First-principles data

| Formula | Symmetry | Theory | Result |
|---|---|---|---|
| TaRuIrCo | Pmmm | r2SCAN meta-GGA | electron-phonon coupling constant λ 0.354; electrons' mean free path at 300 K 7.792 nm |
| BePbSn2Te4 | P2/m | GGA-PBEsol | mean distance from the Be site to its 6 nearest neighbours 2.838 Å |